First-principles data

Ge4SiS6 (Cc, #9) | r2SCAN and r2SCAN+rVV10 (remark: signs depend on the cell's orientation) | ions' part of the Pockels coefficient (r33): 0.75 pm/V | ions' part of the Pockels coefficient (r42): -1.22 pm/V | ions' part of the Pockels coefficient (r21): 1.68 pm/V | ions' part of the Pockels coefficient (r51): -0.86 pm/V | ions' part of the Pockels coefficient (r53): -1.06 pm/V | ions' part of the Pockels coefficient (r31): -0.82 pm/V
ZnCaOSe (P6_3mc, #186) | r²SCAN (remark: signs depend on the cell's orientation) | ions' part of the Pockels coefficient (r33): 1.53 pm/V | ions' part of the Pockels coefficient (r51): 0.58 pm/V | ions' part of the Pockels coefficient (r13): 0.54 pm/V
Mg2HgZnS4 (I-42m) | r²SCAN (remark: signs depend on the cell's orientation) | ions' part of the Pockels coefficient (r63): 2.60 pm/V | ions' part of the Pockels coefficient (r41): 1.21 pm/V
K3B6O10Cl (R3m, #160) | r²SCAN (remark: signs depend on the cell's orientation) | ions' part of the Pockels coefficient (r22): -0.27 pm/V | ions' part of the Pockels coefficient (r13): 0.32 pm/V | ions' part of the Pockels coefficient (r51): 0.17 pm/V | ions' part of the Pockels coefficient (r33): 0.38 pm/V